- L21 AlRu2Ti (110) surface, 6.4 Å thick film: PBEsol nearest-neighbor distance averaged over all atoms 2.535 Å, film thickness (nucleus to nucleus) 4.423 Å, shortest interatomic distance 2.518 Å
- Al2Li3 (0001) surface [R-3m], 4.7 Å thick film: PBE density of states N(E) averaged over approximately EF ± 0.2 eV 0.575 states/eV per atom
- Hf5N5S2 [C2/m]: r²SCAN average volume per atom 14.2 Å³/atom
- ZrTiSi2 [Pmc21], Nb substituting for Zr (site 2 of 2), 25% Nb: rSCAN density of states N(E) averaged over approximately EF ± 0.4 eV 0.366 states/eV per atom
- ordered Al0.25In0.75P [P-43m], neutral antisite P on the In sublattice (P_In), cell size N_atoms = 32: r²SCAN calculated energy of the lowest unoccupied state relative to the highest occupied state 0.530 eV
- ordered AlTe0.5Se0.5, As-on-Te substitution (As_Te) (site 3 of 3) in a sheet, doped with 11.1% arsenic: PBEsol vertical height h between the lowest and highest atoms 5.286 Å, average nearest-neighbor distance at the 3-coordinate dopant site 2.415 Å, relative change in area per atom 0.078 %
- In2Sc4YN7 [Cm]: PBE (remark: doubtful: it includes the strain energy of another functional's geometry) enthalpy of formation -1.22 eV atom⁻¹
- Ag3Ni [Pm-3m]: PBEsol density 10.55 g/cc, nearest-neighbor distance averaged over all atoms 2.771 Å, unit-cell parameter a 3.919 Å, average distance d_avg from Ni to the 12 nearest atoms 2.771 Å, average distance d_avg from Ag to the 12 nearest atoms 2.771 Å
- VTaN2 [Cm]: LAK (remark: doubtful) density of states N(E) averaged over approximately EF ± 0.4 eV 0.208 states/eV per atom
- Mo4Ta, (0001) slab, t_film ≈ 14 Å, surface ∥ parent {111}_cubic, outermost Mo → Nb: PBEsol density of states N(E) averaged over approximately EF ± 0.2 eV 0.650 states/eV per atom
- Pt2Nb (001) surface [Immm], 8.5 Å thick film: RPBE density of states N(E) averaged over approximately EF ± 0.2 eV 1.110 states/eV per atom
- GaAl4P5 [I-4m2]: PBE calculated energy band gap 1.63 eV